[r2SCAN] bismuth(III) oxybromide (BiOBr) (space group Pnma), (001) biaxial strain, ε_∥ = +2.25%, ε_⊥ = 0: mean electron mass = 0.62 m_e
[PET-OMat-S (machine-learned potential)] CoAuAs2S2 (space group P21), +3% biaxial strain in the (010) plane, other dimensions held: energy relative to the unstrained cell = 20.15 meV/atom, mean in-plane stress, positive in tension = 5.713 GPa
[r2SCAN] PbOsPAs (space group P3m1): density = 8.415 g/cm³, mean distance to the nearest neighbour = 2.422 Å, lattice constant a = 3.712 Å, lattice constant c = 8.325 Å, mean distance from the Os site to its 4 nearest neighbours = 2.269 Å
[PBE] PbSi4C3Ge2 (space group P3m1): density of states within about 0.2 eV of the Fermi level = 0.170 states/eV per atom
[PBE] Sc2RuBiO6 (space group R3), under biaxial strain of +0.75% in the (0001) plane: strain normal to the (0001) plane = -0.983 %
[r2SCAN] WMoPt3Al7 (space group P312), under biaxial strain of -3% in the (11-20) plane: density of states within about 0.4 eV of the Fermi level = 0.383 states/eV per atom, energy relative to the unstrained cell = 25.82 meV/atom, mean in-plane stress, positive in tension = -9.353 GPa
[LDA] PbZrO3 (space group P4mm) (remark: doubtful: it includes the strain energy of another functional's geometry): energy of formation = -2.94 eV/atom
[PBE] ScInYN3 (space group P-3m1) (remark: without LO-TO splitting): top optical phonon = 585 cm-1
[PET-OMAD-S (machine-learned potential)] AlBN2 (space group Amm2) (remark: doubtful: it includes the strain energy of another functional's geometry): energy of formation = -0.86 eV/atom
[revPBE] vanadium(V) sulfide (V2S5) (space group Cmmm), 1.5 GPa: calculated band gap = 0.00 eV
[r2SCAN+D4] InGa3Se2S2 (space group P3m1): bulk modulus = 31 GPa
[PET-OMat-S (machine-learned potential)] D03 TaW3: volume = 16.6 Å³/atom
[mBJ] zinc-blende AlAs (space group F-43m), +4.5% shear strain between [001] and [110]: hole mass (harmonic mean over directions) = 0.306 m_e
[r2SCAN] SrInVO4 (space group I4mm), at 5 GPa (remark: doubtful: the cells may be in different spin or electronic states, so their differences needn't come from the stated change): change in volume = -4.109 %
[PBE] Mo5Ag (space group P2/m), uniaxial strain ∥ [001]: -1%: calculated band gap = 0.00 eV
[PBE] Cu2GaAlO4 (space group P-3m1), under biaxial strain of +1% in the (0001) plane: lowest optical phonon at the zone centre (negative if imaginary) = 62.10 cm⁻¹
[PET-MAD-S 1.6 (machine-learned potential)] Sn3Ge3N8 (space group R3), (0001) biaxial strain, ε_∥ = +1.6%, ε_⊥ = 0: energy relative to the unstrained cell = 7.098 meV/atom, mean in-plane stress, positive in tension = 5.322 GPa
[GFN1-xTB (tight binding)] MoSSe, sheet (remark: without LO-TO splitting): top optical phonon = 382 cm-1
[PBE] W3Mo3Co7 (space group R3m), uniaxial ε_[0001] = +3%, ε_⊥ = 0: net moment = 0.14 μB/atom
[PBE] Mg2SnGeO6 (space group R3): energy of formation = -2.08 eV/atom
[PBE] LiNbO3-type lithium metatantalate, under biaxial strain of +1% in the (0001) plane (remark: doubtful): hole mass (harmonic mean over directions) = 2.090 m_e
[PET-OMAD-S (machine-learned potential)] cobalt ditelluride (CoTe2), sheet, biaxial strain ε_∥ = -1%: energy relative to the unstrained cell = 1.117 meV/atom, mean in-plane stress, positive in tension = -0.478 N/m
[PET-OMat-S (machine-learned potential)] Ge2Si (space group Fm-3m): energy of formation = 0.37 eV/atom
[PBEsol] Sn5Si3 (space group P3m1): energy of formation = 0.16 eV/atom